{"formula": "a Si dangling bond (backed by three Si) near the interface of HfO2 on Si(001)", "case": "0.7 Å into the Si from interface 2, the lower (001) face of Si against HfO2, total charge -1, reaction: Si-H → H in one of that atom's back bonds", "xc": "HISS", "remark": "one path at one site in one model; a carrier stays in the bands, so the reacting atoms have another charge; the same calculation in HSE06 missed its lab check", "forward barrier [eV]": 1.64, "reverse barrier [eV]": 0.67, "reaction energy (final less initial state) [eV]": 0.98}
{"formula": "β-Si3N4(0001) with 6.0 NH2 and 6.0 NH per nm², then modified (NH2 replaced by F: 0.7 per nm²)", "case": "recoil ejection of SiF from the surface, individual trajectory after a 21.81 eV surface-normal kick toward the vacuum on SiF as a whole, linked to the slab by 3 Si–N bonds, its Si located 2.32 Å below the uppermost atom, 1.50 nm² cell at 0 K", "xc": "r2SCAN molecular dynamics", "force pulling the SiF back (at 62.81 fs) [eV/Å]": 2.98, "force pulling the SiF back (at 82.31 fs) [eV/Å]": 1.67, "force pulling the SiF back (at 110.78 fs) [eV/Å]": 0.40, "force pulling the SiF back (at 145.65 fs) [eV/Å]": -0.01}
{"formula": "pristine aluminum (111) substrate", "case": "B atom (in B2H5; bonded to 3 H and B, and to Al of the surface) of the adsorbed product of the step B2H6 → H* + B2H5* (B2H6 dissociates at its B-H bond), at a coverage of 0.91/nm²", "xc": "RPBE ΔSCF on r2SCAN+rVV10 geometries", "remark": "its lab check passed, but had no case like this; the product may have lower forms", "core-level B 1s binding energy (from the Fermi level, calibrated to one measured line) [eV]": 189.47}
{"formula": "wurtzite GaN", "case": "P–As complex (P_{N}–As_{N}), most stable configuration of each charge state", "xc": "r²SCAN", "remark": "not checked against measurements", "relaxation volume (charge 0) [Å³]": 31.7, "slope of the formation energy with tensile biaxial strain in the (001) plane (charge 0) [meV/%]": -568, "slope of the formation energy with tensile strain under uniaxial stress along [100] (charge 0, minimum over orientations) [meV/%]": -195, "slope of the formation energy with tensile strain under uniaxial stress along [100] (charge 0, maximum over orientations) [meV/%]": -186}
{"formula": "non-crystalline HfO2 layer over a non-crystalline In3GaZn2O8 underlayer", "case": "O atom (bonded to 1 H at 1.05 Å, 1 Ga at 1.87 Å and 1 In at 2.14 Å; bonded to the added H; 5.9 Å into the amorphous In3GaZn2O8 from the interface) at interstitial H (charge +1; 6.2 Å into the amorphous In3GaZn2O8 from the interface) in a stack", "xc": "HSE", "remark": "one small model of the interface", "intrinsic-atomic-orbital (IAO) charge of O (ground state) [e]": -0.76}
{"formula": "amorphous Ga-Zn mixed oxide with a molar Ga-to-Zn ratio of 2:1", "case": "H atom (of a hydroxyl; nearest O at 0.979 and 2.19 Å; its O has Ga at 1.86 Å (which has 4 O), Ga at 2.00 Å (5 O)) at interstitial H (charge -1; as a hydroxyl; nearest metals Ga at 2.4 Å, Ga at 2.6 Å, Ga at 2.9 Å, Zn at 3.0 Å and Ga at 3.1 Å)", "xc": "r²SCAN", "remark": "such values missed their lab check, which had only other elements; a learned potential made the glass; metals trap two of the electrons", "quadrupole coupling C_Q of ²H [MHz]": 0.254, "field-gradient asymmetry η": 0.09}
{"formula": "the second transition state in the aqueous cleavage of the Ge-Si bond of GeH(OH)2-SiH3 (a cluster model of SiGe) by OH⁻ with N(CH3)4⁺", "case": "3 further explicit waters, etchant at 1 mol/L, its parts already together, associative path; at this point: Ge-Si breaks", "xc": "B3LYP-D4/C-PCM", "Ge-Si distance (bond to the leaving group) [Å]": 3.304, "magnitude of the imaginary frequency [cm-1]": 101}
{"formula": "monoclinic HfO2", "case": "Ba–Ba complex (Ba_{Hf}–Ba_{Hf}), charge -1, spin 1/2, about C1 symmetry, nucleus: O with 1 O at 2.01 Å and 3 Hf at 2.07 to 2.28 Å, 2.01 Å from the atom with the most spin", "xc": "DD-PBE0 on HSE06 geometries", "remark": "this charge is never the stable one", "isotropic ¹⁷O hyperfine coupling a [MHz]": -91.1, "axial ¹⁷O hyperfine coupling b (A∥ = a + 2b) [MHz]": -70.3, "quadrupole coupling eQVzz/h of ¹⁷O [MHz]": -6.35, "net spin on the atom (in its Voronoi cell) [electrons]": 0.432}
{"formula": "Ir(hfac)(CO)2 adsorbed on Ir(211) precovered with 7.7 O per nm²", "case": "1.82 nm² cell, hfac: hexafluoroacetylacetonate", "xc": "optB88-vdW//rev-vdW-DF2", "remark": "the same calculation in rev-vdW-DF2 missed its lab check on clean surfaces", "adsorption energy (negative if bound) [eV]": -1.64}
{"formula": "perovskite BaTiO3 with 1 Ti replaced by Ta and 1 O by N in a supercell of 8 formula units", "case": "most favorable arrangement found, cell and ions relaxed, space group Cm (No. 8), referred to pseudo-cubic axes a ≤ b ≤ c", "xc": "DFT-LDA", "remark": "the same calculation in PBEsol on the r2SCAN+rVV10 structure missed its lab check", "optical permittivity along a": 6.25, "optical permittivity along b": 6.25, "optical permittivity along c": 6.52}
{"formula": "near-interface V_Al in a pseudomorphic Al0.25Ga0.75N/GaN(0001) heterostructure", "case": "4.2 Å into Al0.25Ga0.75N off interface 1, where GaN presents its Ga face (0001) to Al0.25Ga0.75N, 4×N coordination", "xc": "HSE", "remark": "one site in one model; this method missed its lab check", "effective correlation energy U (charge -1) [eV]": 0.38, "effective correlation energy U (charge -2) [eV]": 0.31}
{"formula": "gaseous In(NH2)3", "case": "name: triamidoindium", "xc": "binary-encounter-Bethe (BEB) theory on G0W0 levels//ωB97X-D3(BJ)", "remark": "this method missed its lab check", "peak total electron-impact ionization cross section [Å²]": 13.2}
{"formula": "(1-100) GaN capped with SiO2", "case": "N atom (bonded to 4 Ga at 1.88 to 2.01 Å; 3.3 Å from the defect's centre; 3.4 Å into the GaN from the interface) at an N vacancy (charge +3; 4.4 Å into the GaN from the interface) in a stack", "xc": "r2SCAN ΔSCF on HSE06 geometries", "remark": "atoms' shifts narrowly missed their lab check; one small model of the interface", "core-level N 1s binding-energy shift (relative to the same atom without the defect) [eV]": 1.42}
{"formula": "monoclinic ZrO2", "sg": "P2_1/c", "case": "vacancy–La complex (V_{O}–La_{Zr}), charge -2, spin 1/2, on the O site with 3 Zr at a mean 2.09 Å, about C1 symmetry, nucleus: O with 4 Zr at 2.11 to 2.46 Å, 2.46 Å from the atom with the most spin", "xc": "HSE", "net p spin on the atom (in its PAW sphere) [electrons]": 0.003}
{"formula": "TiSi2", "sg": "Cmcm", "case": "N interstitial, NH3/H2 atmosphere at 1 bar per gas, in the absence of compound formation", "xc": "r2SCAN+rVV10 on rescaled r2SCAN geometries", "remark": "not checked against measurements", "log10 of the solubility in N atoms per host atom (100 °C)": -22.3, "log10 of the solubility in N atoms per host atom (400 °C)": -12.1, "log10 of the solubility in N atoms per host atom (800 °C)": -7.1}
{"formula": "the aqueous cleavage of the Si-N bond of SiF3-NHSi(CH3)3 (a cluster model of SiCN) by F⁻", "case": "3 further explicit waters, etchant at 1 mol/L, an alternative to the lowest path found, associative path", "xc": "ωB97M-V/C-PCM//B3LYP-D4", "remark": "this method missed its lab check; ωB97M-V's Si-N barriers are far below those from measured etch rates", "Gibbs energy barrier at 25 °C (largest rise from the reactants or any minimum reached first) [kJ/mol]": 61.6}
{"formula": "4H-SiC", "case": "Cd substitutional on Si, 4H polytype, charge -2, on the Si site with 4 C at 1.88 to 1.89 Å, atom: Si with 4 C at 1.81 to 1.91 Å, 3.1 Å from the defect", "xc": "PBEsol ΔSCF on r2SCAN geometries", "remark": "such values missed their lab check; the frozen core may make Si's shifts 10 to 20% too large", "core-level Si 2p binding-energy shift (relative to the same site in the perfect crystal) [eV]": -0.97, "core-level Si 2p binding-energy shift (relative to the mean over Si's sites in the perfect crystal) [eV]": -0.95}
{"formula": "Si–O bond cleavage by aqueous HF2⁻ in the low-k organosilicate cluster model Si(CH3)(OH)2-OSiH3", "case": "microsolvated by 6 extra waters, 1 mol/L etchant, associative route", "xc": "PBE0-D3(BJ)/SMD//B3LYP-D4", "remark": "this method missed its lab check", "Gibbs energy of the reactant complex relative to the separated reactants (25 °C) [kJ/mol]": 10.1, "Gibbs energy of the first transition state relative to the separated reactants (Si-F forms, 25 °C) [kJ/mol]": 62.3, "Gibbs energy of the intermediate relative to the separated reactants (adduct, 25 °C) [kJ/mol]": 50.1, "Gibbs energy of the second transition state relative to the separated reactants (Si-O breaks and H transfer, 25 °C) [kJ/mol]": 55.2, "Gibbs energy of the product complex relative to the separated reactants (25 °C) [kJ/mol]": 7.7}
{"formula": "amorphous In-Ga mixed oxide with a molar In-to-Ga ratio of 3:1", "case": "O atom (bonded to 3 In at 2.05 to 2.15 Å), quenched, defect-free, sample ID 7", "xc": "LAK on r2SCAN geometries", "remark": "such values missed their lab check; a learned potential made the glass", "quadrupole coupling C_Q of ¹⁷O [MHz]": 4.03}
{"formula": "amorphous Ga-Zn mixed oxide with a molar Ga-to-Zn ratio of 1:5", "case": "Zn atom (with a share of the trapped electrons; neighbours O at 1.99, 2.01 and 2.09 Å; nearest metal Ga at 2.40 Å; 1.73 Å from the defect) at an O vacancy (charge 0; the missing O was bonded to 1 Ga and 3 Zn; nearest metals Ga at 1.4 Å, Zn at 1.7 Å, Zn at 2.0 Å, Zn at 2.3 Å and Zn at 3.4 Å)", "xc": "HSE06 on r2SCAN geometries", "remark": "such values missed their lab check; a learned potential made the glass; the sign means little, as η is near 1", "quadrupole coupling C_Q of ⁶⁷Zn [MHz]": -16.5, "field-gradient asymmetry η": 0.88}
{"formula": "M-phase (P21/c) HfO2 (-111) film with 6 layers of metal ions and vacuum on both sides", "case": "Hf-site Ca doping in the outermost metal layer, 1 Ca and 1 vacant O site per 44 Å² of film, uncapped", "xc": "r2SCAN+rVV10", "remark": "not checked against measurements", "mean change on doping in the bond vectors of cation layer 1 (counted from the face near the dopants) [Å]": 0.42, "mean change on doping in the bond vectors of cation layer 2 (counted from the face near the dopants) [Å]": 0.08, "mean change on doping in the bond vectors of cation layer 3 (counted from the face near the dopants) [Å]": 0.02, "mean change on doping in the bond vectors of cation layer 4 (counted from the face near the dopants) [Å]": 0.01, "mean change on doping in the bond vectors of cation layer 5 (counted from the face near the dopants) [Å]": 0.01, "mean change on doping in the bond vectors of cation layer 6 (counted from the face near the dopants) [Å]": 0.01}
{"formula": "[VO2(C2H4O2)2(H2O)2]+ in water", "case": "distorted octahedral, singlet, ligand bound by 2 carboxyl O, protonated at carboxyl O ×2; ligand, in any protonation state: acetate", "xc": "B3LYP-D4/C-PCM with no outer waters", "highest harmonic wavenumber [cm-1]": 3794}
{"formula": "silicon dangling bond back-bonded to three oxygen atoms near the interface of SiO2 with Si0.5Ge0.5(001) coherently strained to Si", "case": "3.6 Å into the amorphous SiO2 from interface 2, total charge 0, reaction: Si• + H2S → Si-SH + H", "xc": "HSE", "remark": "one path at one site in one model; not checked against measurements", "forward barrier [eV]": 0.19, "reverse barrier [eV]": 0.06, "reaction energy (final less initial state) [eV]": 0.13}
{"formula": "amorphous In-Ga mixed oxide with a molar In-to-Ga ratio of 1:2", "case": "Ga atom (bonded to 5 O; 3.52 Å from the defect) at interstitial H (charge +1; as a hydroxyl; nearest metals Ga at 2.3 Å, In at 2.6 Å, In at 2.6 Å, Ga at 2.7 Å and Ga at 2.7 Å)", "xc": "r²SCAN", "remark": "not checked against measurements; a learned potential made the glass; without the cell's charged background, about 0.2 eV higher per unit of positive charge; with the core hole its sign may differ", "initial-state Ga 1s binding-energy shift (relative to its element's mean in the defect-free film) [eV]": 0.45, "initial-state Ga 1s binding-energy shift (relative to the same atom without the defect) [eV]": 0.26}